{"formula": "PdTi₂Si₂", "sg": "Immm, #71", "xc": "r2SCAN+SOC", "formation enthalpy [eV per atom]": -0.8}
{"formula": "MoTaSi₂", "sg": "Pmm2, #25", "xc": "PET-MAD-S 1.6 (machine-learned potential)", "remark": "doubtful: it relaxed to a cell whose proportions differ from the given one's by over 8%", "formation enthalpy [eV per atom]": -0.2}
{"formula": "ScCu2", "sg": "P6/mmm", "xc": "DFT-HSE06", "remark": "doubtful: it includes the strain energy of another functional's geometry", "formation enthalpy [eV per atom]": -0.2}
{"formula": "MgRbK₃As₂", "sg": "R3m, #160", "xc": "WC", "remark": "doubtful: it includes the strain energy of another functional's geometry", "formation enthalpy [eV per atom]": -0.4}
{"formula": "Li3TaO4", "sg": "C2/m", "xc": "BLYP", "formation enthalpy [eV per atom]": -2.7}
{"formula": "Ca3WO6", "sg": "C2/m", "experimental value": "Ca3WO6 (P21/c): formation enthalpy = -2933 kJ/mol (298 K)", "xc": "DFT (LDA)", "remark": "doubtful: it includes the strain energy of another functional's geometry", "formation enthalpy [eV per atom]": -3.1}
{"formula": "HfTaNbSi6", "sg": "P2", "xc": "r2SCAN+D3(BJ)", "formation enthalpy [eV per atom]": -0.6}
{"formula": "GaAl₂Ag₃S₆", "sg": "P31m, #157", "xc": "DFT-r2SCAN", "formation enthalpy [eV per atom]": -0.7}
{"formula": "Ag₃Mg₂Ca", "sg": "P4/mmm, #123", "xc": "optPBE-vdW", "formation enthalpy [eV per atom]": -0.3}
{"formula": "SrAgBi", "sg": "I41md", "xc": "DFT (LDA)", "remark": "doubtful: it includes the strain energy of another functional's geometry", "formation enthalpy [eV per atom]": -0.5}
{"formula": "Nb₄C₃N", "sg": "Cmmm, #65", "xc": "DFT-HSE06", "remark": "doubtful: it includes the strain energy of another functional's geometry", "formation enthalpy [eV per atom]": -0.8}
{"formula": "MgRbSb", "sg": "P4/nmm, #129", "xc": "DFT-PBEsol", "formation enthalpy [eV per atom]": -0.6}
{"formula": "Al₃In₄P₆As", "sg": "R3m, #160", "xc": "DFT-PBEsol", "formation enthalpy [eV per atom]": -0.3}
{"formula": "Al₄CdO₇", "sg": "C2/c, #15", "xc": "DFT-PBEsol", "formation enthalpy [eV per atom]": -2.7}
{"formula": "Zn6S2Se3Te", "sg": "P3m1", "xc": "PET-OMat-S (machine-learned potential)", "formation enthalpy [eV per atom]": -0.7}
{"formula": "CaLa2Ru", "sg": "P4/mmm", "xc": "PET-OMat-S (machine-learned potential)", "formation enthalpy [eV per atom]": -0.1}